DFT results

crystal; space group; system; theory; result
Sn4HfSe10; P-3m1; +1% (0001) biaxial strain, out-of-plane dimension fixed; rev-vdW-DF2; "mh* (harmonic average over directions) 0.570 mₑ; strain energy per atom 1.966 meV per atom; mean biaxial stress (tension positive) 1.233 GPa"
Po3As2; R-3m; -; r2SCAN+D3(BJ); average volume per atom 29.7 Å³ per atom
Mn4HfTi3; Fmmm; fixed Ti3TaMn4 cell; GGA-PBEsol; "mean distance to the closest neighbouring atom 2.546 angstrom; mean distance d_avg of the 8 nearest atoms from the Hf site 2.575 angstrom"
TaKSe2; P6_3/mmc; -; MACE-MPA-0 (machine-learned potential); "elastic stiffness c44 29.35 GPa; Voigt-Reuss-Hill Poisson ratio ν_VRH 0.257; isotropic aggregate VP 3.949 km s⁻¹; transverse sound velocity vt of the polycrystalline aggregate 2.260 km s⁻¹; elastic-constant Debye temperature TD 262.8 K"